{"compound": "protonolysis reaction BH(CH3)2(g) + H2(g) → BH2CH3(g) + CH4(g)", "method": "ωB97X-D3(BJ)", "B–C interatomic distance for the bond that reacts in the first reactant [Å]": 1.57, "Mayer bond order of the reacting B-C bond in the first reactant": 1.17, "Hirshfeld charge of B in the first reactant [e]": 0.19, "H-H bond length (reacting bond, second reactant) [Å]": 0.76, "Mayer bond order of the reacting H–H bond in the second reactant": 1.00}
{"compound": "product complex of the gas-phase ligand exchange Ru(CH2CHCH2)2(cod) + BH3 → RuH(CH2CHCH2)(cod) + BH2CH2CHCH2", "system": "singlet; cod: 1,5-cyclooctadiene", "method": "ωB97X-D3(BJ)", "B-C bond distance (bond that forms during the reaction) [Å]": 1.60, "Mayer bond order (MBO) of the B–C bond created during the reaction": 1.04}